formula & symmetry & theory & width of the Fermi-level window between the doping limits [eV] \\
\hline
monoclinic Na$_{2}$CaCu$_{2}$Si$_{2}$Se$_{6}$ & #5 & derived from HSE06, and from the study of doping limits (r²SCAN+rVV10, against HSE06's band edges) & 0.61 \\
tetragonal HgCdO$_{2}$ & #91 & derived from HSE06, and from the study of doping limits (r²SCAN, against HSE06's band edges) & 2.13 \\
rhombohedral MgGa$_{2}$Te$_{4}$ & #166 & derived from HSE06, and from the study of doping limits (r²SCAN+rVV10, against HSE06's band edges) & 0.63 \\
tetragonal NaLiMg$_{4}$Ga$_{2}$Te$_{8}$ & #111 & derived from HSE06, and from the study of doping limits (r²SCAN+rVV10, against HSE06's band edges) & 0.64 \\
monoclinic NaLi$_{3}$TiTeSe$_{3}$ & #4 & derived from HSE06, and from the study of doping limits (r²SCAN+rVV10, against HSE06's band edges) & 0.72 \\
BeGaPSe & R3m & derived from HSE06, and from the study of doping limits (r²SCAN+rVV10, against HSE06's band edges) & 1.85 \\
Al2Si34C35O & Pm & derived from HSE06, and from the study of doping limits (r²SCAN, against HSE06's band edges) & 0.72 \\
triclinic Tb$_{7}$Cu$_{3}$Te$_{12}$ & #1 & derived from HSE06, and from the study of doping limits (r²SCAN+rVV10, against HSE06's band edges) & 0.32 \\
tetragonal MgSnP$_{2}$ & #122 & derived from HSE06, and from the study of doping limits (r²SCAN, against HSE06's band edges) & 1.27 \\
tetragonal Na$_{5}$Mg$_{10}$In$_{4}$GaTe$_{20}$ & #82 & derived from HSE06, and from the study of doping limits (r²SCAN+rVV10, against HSE06's band edges) & 0.59 \\
rhombohedral BeGaPTe & #160 & derived from HSE06, and from the study of doping limits (r²SCAN+rVV10, against HSE06's band edges) & 1.22 \\
cubic antiperovskite Sr$_{3}$SnO & - & derived from HSE06, and from the study of doping limits (r²SCAN+rVV10, against HSE06's band edges) & 2.06 \\
KAlSiTeSe3 & P1 & derived from HSE06, and from the study of doping limits (r²SCAN+rVV10, against HSE06's band edges) & 1.14 \\
cubic Ti$_{6}$Ga$_{2}$O & #225 & derived from HSE06, and from the study of doping limits (r²SCAN, against HSE06's band edges) & 0.96 \\
orthorhombic MgZnGa$_{2}$Al$_{2}$Te$_{2}$Se$_{6}$ & #35 & derived from HSE06, and from the study of doping limits (r²SCAN+rVV10, against HSE06's band edges) & 0.61 \\
monoclinic MgSi$_{2}$B$_{12}$ & #8 & derived from HSE06, and from the study of doping limits (r²SCAN, against HSE06's band edges) & 0.33 \\
NaAlSiTeSe2S & P1 & derived from HSE06, and from the study of doping limits (r²SCAN+rVV10, against HSE06's band edges) & 0.67 \\
tetragonal Li$_{2}$Zn$_{3}$Sn$_{2}$S$_{8}$ & #81 & derived from HSE06, and from the study of doping limits (r²SCAN, against HSE06's band edges) & 0.74 \\
Li3AlGeSe5 & Pna21 & derived from HSE06, and from the study of doping limits (r²SCAN, against HSE06's band edges) & 1.34 \\
tetragonal CuZn$_{2}$InS$_{4}$ & #82 & derived from HSE06, and from the study of doping limits (r²SCAN, against HSE06's band edges) & 1.21 \\
monoclinic Ag$_{2}$CdGeTe$_{3}$Se & #8 & derived from HSE06, and from the study of doping limits (r²SCAN+rVV10, against HSE06's band edges) & 0.31 \\
monoclinic Ge$_{4}$Te$_{3}$S & #13 & derived from HSE06, and from the study of doping limits (r²SCAN+rVV10, against HSE06's band edges) & 0.57 \\
Cd2TeI2 & I-4m2 & derived from HSE06, and from the study of doping limits (r²SCAN+rVV10, against HSE06's band edges) & 1.84 \\
monoclinic LiGa$_{5}$S$_{8}$ & #5 & derived from HSE06, and from the study of doping limits (r²SCAN+rVV10, against HSE06's band edges) & 1.28 \\